Calculated properties

[MACE-MPA-0 (machine-learned potential)] cubic Ba4Sb3 [I-43d], Cs replacing Ba, substitution level 1/16: substitutional energy = 1.77 eV
[r2SCAN+rVV10] orthorhombic Sc3InO2 [Pmmn]: N(E) within ~0.4 eV of EF = 0.338 states/eV per atom